According to TASK, Pt7Cu (Fm-3m) (remark: not checked against measurements) has a specific Sharvin conductance, (001) plane of 1.49 ×10¹⁵ S/m², a specific Sharvin conductance, (110) plane of 1.48 ×10¹⁵ S/m², a specific Sharvin conductance, (111) plane of 1.40 ×10¹⁵ S/m² and an orientation-averaged ballistic conductance per unit area of 1.49 ×10¹⁵ S/m².
At the r2SCAN with spin–orbit coupling level, Zr5AgSb3 (P63/mcm, no. 193) (geometry optimized at the r²SCAN level) shows a specific Sharvin conductance, (0001) plane of 0.390 ×10¹⁵ S/m², a specific Sharvin conductance, (10-10) plane of 0.206 ×10¹⁵ S/m², a specific Sharvin conductance, (11-20) plane of 0.208 ×10¹⁵ S/m² and a specific Sharvin conductance, (10-11) plane of 0.344 ×10¹⁵ S/m².
According to HSE06 hybrid DFT, LuCu4Al8 (I4/mmm) (r2SCAN structure) has a specific Sharvin conductance, (001) plane of 0.440 ×10¹⁵ S/m², a specific Sharvin conductance, (100) plane of 0.411 ×10¹⁵ S/m², a specific Sharvin conductance, (110) plane of 0.445 ×10¹⁵ S/m², a specific Sharvin conductance, (101) plane of 0.425 ×10¹⁵ S/m² and a specific Sharvin conductance, (111) plane of 0.422 ×10¹⁵ S/m².
At the HSE06 hybrid DFT level, L12 Mg3In (geometry optimized at the r²SCAN level) shows a specific Sharvin conductance, (001) plane of 0.789 ×10¹⁵ S/m², a specific Sharvin conductance, (110) plane of 0.809 ×10¹⁵ S/m² and a specific Sharvin conductance, (111) plane of 0.800 ×10¹⁵ S/m².